Calculated properties

## orthorhombic Gd2 O6 U1 (Immm, #71)
hybrid DFT (HSE06) results
computed band gap: 3.04 eV

## NbAsS5 (P-1)
r2SCAN+rVV10 results
density: 3.43 g/cm³
energy above competing phases: 46 meV/atom
cohesive energy: 4.17 eV/atom

## AuBO3 (C2), no spin
DFT (r2SCAN) results
volume: 12.7 Å³/atom

## orthorhombic Ag1 As1 Co1 (Pnma, #62)
r2SCAN+rVV10 results
volume: 14.8 Å³/atom

## triclinic Ba1 Hf1 Sn1 Te5 (P-1, #2)
DFT (r2SCAN) results
density: 6.08 g/cm³
energy above competing phases: 61 meV/atom
cohesive energy: 3.81 eV/atom

## monoclinic Ge2 N1 (P21, #4)
DFT (r2SCAN) results
density: 4.85 g/cm³
energy above competing phases: 89 meV/atom
cohesive energy: 4.19 eV/atom

## orthorhombic P1 Sb1 V1 (Pmma, #51)
r2SCAN+rVV10 results
remark: the magnetic order is undecided
net magnetic moment: 0.00 μB/atom

## monoclinic Sb1 Te4 Ti1 (P21/m, #11)
r2SCAN+rVV10 results
volume: 30.1 Å³/atom

## aragonite CaCO3
DFT (r2SCAN) results
net magnetic moment: 0.00 μB/atom

## monoclinic Bi2 Na1 (C2/m, #12)
r2SCAN+rVV10 results
computed band gap: 0.00 eV

## tetragonal Mg1 Ni3 Pd4 (P4/mmm, #123)
DFT (r2SCAN) results
bulk modulus: 166 GPa

## hexagonal B3 S6 Sc1 (P-6, #174)
r2SCAN+rVV10 results
density: 2.11 g/cm³
energy above competing phases: 137 meV/atom
cohesive energy: 4.93 eV/atom

## trigonal Be1 Cl4 Li2 (P-3m1, #164)
r2SCAN0 results
computed band gap: 8.83 eV

## CrSeS (C2/m)
hybrid DFT (HSE06) results
computed band gap: 0.00 eV

## cubic SrF2
the RPA on two polymorphs results
correction by the RPA to the energy above the start: 0.0 meV per atom
energy above the start by the RPA: 0.0 meV per atom

## rhombohedral C2 Ti1 W1 (R-3m, #166)
DFT (r2SCAN) results
formation energy: -0.50 eV/atom

## cubic Ac2 Mn1 Ni1 O6 (Fm-3m, #225), carriers: electrons
hybrid DFT (HSE06) results
remark: without spin-orbit coupling
electron mass in HSE06, in the lightest direction: 0.69 mₑ
electron mass in HSE06, in the heaviest direction: 0.69 mₑ
density-of-states mass of the electrons in HSE06: 0.92 mₑ
assured density-of-states mass of the electrons in HSE06: 0.92 mₑ
complexity factor of the electrons in HSE06: 1.6
assured complexity factor of the electrons in HSE06: 1.6

## orthorhombic Cu2 F6 Sr1 (Fmmm, #69)
DFT (r2SCAN) results
volume: 13.5 Å³/atom

## ThCu5Sb3 (P63/mmc)
r2SCAN+rVV10 results
formation energy: -0.10 eV/atom

## orthorhombic Hf1 Mg2 Se4 (Cmmm, #65), gap: HSE06, wavelength: 589, thickness: 500
r2SCAN+rVV10 with independent particles and HSE06's gap, where absorption reaches 1 per μm results
photon energy at which absorption reaches 1 per μm: 1.85 eV

## orthorhombic Mg2 O3 Sr1 (Pmm2, #25)
DFT (r2SCAN) results
net magnetic moment: 0.00 μB/atom

## CuMgO2 (C2/m)
r2SCAN+U results
bulk modulus: 153 GPa

## ZrFe (Cmcm)
DFT (r2SCAN) results
formation energy: 0.02 eV/atom

## monoclinic Ba3 Ir1 O5 (C2/c, #15)
r2SCAN+rVV10 results
remark: the magnetic order is undecided
largest atomic moment: 0.46 μB
magnetisation: 0.03 T
lead of parallel spins over the best other order: 0.0 meV per magnetic atom